DFT results

When the band of the symmetric C-H stretch of CH3 bonded to N (the lower in wavenumber of 2 such; one mode per cell) at the reacting site after the step Hf(NEtMe)4 → Hf(NEtMe)3* + NEtMe* on clean Ge(100)-p(2×2) with buckled dimers (1.3 nm² cell) is calculated with PBEsol (remark: another conformer than in r2SCAN+rVV10; the product may have lower forms), the mean length of the stretching bonds is 1.112 Å. We ran PBEsol on a kink in the step along [1-10] on the (110) surface of Ir (space group Fm-3m) (unreconstructed, from the vicinal (15 17 -3) surface with kinks 8.1 Å apart and terraces 10.2 Å wide, for the Ir atom with 6 neighbours within 3.25 Å) and found that its outward displacement from the bulk site (normal to the vicinal surface) is -0.19 Å, its mean change in its bond lengths from the bulk is -3.6 % and its centre of its occupied d states (relative to the Fermi level) is -2.79 eV. When the O atom (of those within 4 Å) whose 1s level changes most at an O vacancy holding one H (charge -1; with two electrons trapped on metals) in a-InGaZnO (In:Ga:Zn = 3:2:1) is calculated with HSE06 ΔSCF on r2SCAN geometries (remark: not checked against measurements; a learned potential made the glass; most sites may ionize in a larger cell; some sites include a lasting rearrangement of the glass; most sites are probably less stable than at charge +1), the scatter (1σ) of the core-level O 1s binding-energy shift (over 32 sites) is 0.50 eV. When BP (F-43m) with Sn on 1.56% of the B sites (6.7×10²⁰ cm⁻³) (periodic array of neutral dopants, at the undoped r2SCAN lattice, no spin-orbit coupling) is calculated with HSE06 on r2SCAN geometries (remark: not checked against measurements), the Fermi level above the conduction band edge (undoped host with as many electrons in jellium) is 0.201 eV. We ran r²SCAN on an O atom (bonded to 2 In and 2 Zn; 2.61 Å from the defect) at interstitial H (charge -1; as H on metal; nearest metals Zn at 1.6 Å, Zn at 1.8 Å, Zn at 2.5 Å, In at 2.9 Å and Zn at 3.3 Å) in amorphous indium zinc oxide with an atomic In:Zn ratio of 1:2 (remark: not checked against measurements; a learned potential made the glass; usually not the lowest form at this charge; without the cell's charged background, about 0.2 eV higher per unit of positive charge; with the core hole its sign may differ) and found that its initial-state O 1s binding-energy shift (relative to its element's mean in the defect-free film) is -0.27 eV and its initial-state O 1s binding-energy shift (relative to the same atom without the defect) is -0.07 eV. We ran HSE06 ΔSCF on r2SCAN geometries on an O atom (neighbours Ga at 1.84 Å (which has 4 O), Ga at 1.87 Å (4 O), Ga at 2.04 Å (6 O)) in a-InGaZnO (In:Ga:Zn = 1:4:1) (defect-free, quenched sample 3) (remark: not checked against measurements; a learned potential made the glass) and found that its core-level O 1s binding-energy shift (relative to its element's mean in the defect-free film) is -0.01 eV. We ran PBEsol on a 6-atom Pt cluster on Rh(111) (lowest form found, unreacted with the surface) (remark: the same calculation in r2SCAN+rVV10 missed its lab check; a larger cell may hold a lower, longer shape) and found that its binding energy per atom against isolated adatoms (positive if bound) is 0.73 eV, its energy to detach one atom as an isolated adatom is 1.30 eV, its energy per atom relative to the bulk metal is 0.46 eV, its energy to split into adsorbed clusters of 4 and 2 atoms is 1.94 eV and its energy to split into adsorbed clusters of 3 and 3 atoms is 1.59 eV. We ran rev-vdW-DF2//r2SCAN+rVV10 on the reaction AsHC(CH3)3* → AsH* + H* + CH2C(CH3)2(g) (β-hydride elimination; the group's β H atom goes to a surface Ga atom that is two bonds from its site) at a threefold atom at the trench's edge and the dimer atom that it bears (Ga-AsHC(CH3)3 and As-H) on β2 phase of the otherwise clean GaAs(001)-(2×4) surface (2.55 nm² cell) (remark: not checked against measurements; a lower path may exist; the reference surface relaxed to a lower form) and found that its activation barrier is 2.50 eV and its reverse barrier (from an intermediate) is 1.14 eV. When an α-In2Se3-type monolayer of In2S2Se (S-In-Se-In-S from the bottom) (in a form with sixfold metals and the middle anion centred (AbCaB), on the polar form's lattice) is calculated with r2SCAN+rVV10 (remark: not checked against measurements), the energy relative to the polar form is -42.03 meV per 5-atom cell. We ran RPBE//r2SCAN+rVV10 on the etch step CF3I(g) → CF3 (on 1 O) + I (on 2 Ga), with the surface's Ga-O formed, and Ga-O and Ga-O parted (CF3I breaking its C-I bond) on clean β-Ga2O3(010) surface (1.37 nm² cell) (remark: not checked against measurements; the surface is metastable, as it has a lower form) and found that its activation barrier (from the adsorbed state) is 1.71 eV, its transition-state energy (relative to the separated reactants) is 1.56 eV and its reverse barrier is 4.02 eV. When Ruddlesden-Popper Sr4Ti3O10 with 1 La for Sr and 1 Na for Sr in 2 formula units (lowest arrangement found, stress-free, space group P1, the ideal Ruddlesden-Popper cell's axes a ≤ b) is calculated with PBEsol on r2SCAN+rVV10 geometries (remark: not checked against measurements; the Ruddlesden-Popper cell can't hold tilts that may lower it), the mean Born effective charge of Na along a is 1.13 e, the mean Born effective charge of Na along b is 1.11 e, the mean Born effective charge of Na along c is 1.42 e, the mean Born effective charge of Sr along a is 2.44 e, the mean Born effective charge of Sr along b is 2.47 e and the mean Born effective charge of Sr along c is 2.72 e. We ran HSE06 ΔSCF on r2SCAN geometries on the S-Zr pair (S_O–Zr_Hf) in monoclinic hafnium oxide (charge 0, on the O site with 3 Hf at 2.04 to 2.14 Å, atom: Hf with 6 O at 2.04 to 2.33 Å and 1 S at 2.37 Å, 2.4 Å from the defect) (remark: such values missed their lab check, which had only other elements; the frozen core may make Hf's shifts 10 to 20% too large) and found that its core-level Hf 4f binding-energy shift (relative to the perfect crystal) is -0.27 eV. We ran RPBE on rescaled r2SCAN geometries on an isolated 2.98 nm thick (001) slab of TiSi2 (titanium disilicide) (space group No. 70) (with a the shortest axis and c the longest, 14 atomic layers, with 5.1 N atoms/nm² adsorbed in an ordered layer on the top face, 300 K, current along [1-10]) (remark: not checked against measurements; functionals differ widely on its moments) and found that its ballistic conductance per width is 18.3 G₀/nm, its ballistic conductance per cross-sectional area is 0.469 ×10¹⁵ S/m², its ratio to the bulk's ballistic conductance per area is 0.765, its ratio to the bulk's conductivity (at the same constant relaxation time) is 0.543 and its ratio to the clean film's ballistic conductance (along the same crystal direction) is 1.00. We ran HSE06 on r2SCAN geometries on a Ga atom (neighbours O at 1.91, 1.96, 1.98 and 2.05 Å; H at 1.58 Å; nearest metal Ga at 2.91 Å; 1.58 Å from the defect) at an O vacancy with one H 2.2 Å away (charge -1; as H on metal; the missing O was bonded to 3 Ga; the metals nearest to the vacant site are Ga at 1.5 Å, Ga at 1.6 Å, Ga at 2.2 Å, In at 3.2 Å and Ga at 3.4 Å) in amorphous indium gallium oxide with an atomic In:Ga ratio of 1:5 (remark: such values missed their lab check; a learned potential made the glass; metals trap two of the electrons, and in HSE06 such forms are almost never as stable as charge +1) and found that its quadrupole coupling C_Q of ⁷¹Ga is -26.9 MHz and its field-gradient asymmetry η is 0.52. When an ordered monolayer of the alkyne C10H18 (R-C≡CH → RCC* + ½ H2, R = octyl) on bare Ni(111) surface (5.5 molecules per nm², 2 per cell) is calculated with BEEF-vdW on rev-vdW-DF2 geometries (remark: not checked against measurements; uncertain by about 0.2 μB), the change in the ferromagnetic slab's spin moment on coating is -1.0 μB per molecule. When a Zn atom (bonded to 4 O; 4.00 Å from the defect) at an O vacancy (charge 0; the missing O was bonded to 1 Ga and 2 Zn; nearest metals Zn at 1.3 Å, Ga at 1.6 Å, Zn at 1.7 Å, Zn at 3.4 Å and Ga at 3.5 Å) in amorphous gallium zinc oxide with an atomic Ga:Zn ratio of 1:2 is calculated with r²SCAN (remark: such values missed their lab check; a learned potential made the glass), the quadrupole coupling C_Q of ⁶⁷Zn is -22.9 MHz and the field-gradient asymmetry η is 0.74.